Computed values

When an In-on-Ge substitution (InGe) in CoTl2GeO6 (R3, #146) (1 out of 4) is calculated with DFT (r2SCAN), the substitution energy is 0.77 eV. We ran DFT (r2SCAN) on the (010) facet of RuIrO4 (Cmmm, #65) (12.6 Å slab) and found that its work function is 6.10 eV. When BaLa2Co (P-3m1, #164) is calculated with hybrid DFT (HSE06), the bulk modulus is 22 GPa. When a neutral Cu vacancy (VCu) in TiPt9Cu2 (P4/mmm, #123) (supercell size: 48 atoms) is calculated with r2SCAN+SOC, the density of states within about 0.4 eV of the Fermi level is 0.846 states/eV per atom. When neutral antisite Fe on the Sn sublattice (FeSn) in Sc3FeGa3Sn2 (P-62m, #189) (supercell size: 27 atoms) is calculated with r2SCAN+rVV10, the density of states within about 0.4 eV of the Fermi level is 0.499 states/eV per atom, the spin polarisation near the Fermi level is -31.10 %, the net spin moment of the cell is 4.892 μB and the largest spin moment on one atom is 2.300 μB. When a P-on-O substitution (PO) in ReOCl4 (I4, #79) (1 out of 5) is calculated with optB88-vdW, the net spin moment of the cell is 4.007 μB and the largest spin moment on one atom is 0.702 μB. When scandium polonide (P63/mmc, #194) is calculated with DFT (LDA), the density of states within about 0.2 eV of the Fermi level is 0.922 states/eV per atom. When the (101) facet of LaNi4Ge2 (I4/mcm, #140) (7.8 Å slab) is calculated with hybrid DFT (HSE06), the work function is 3.50 eV.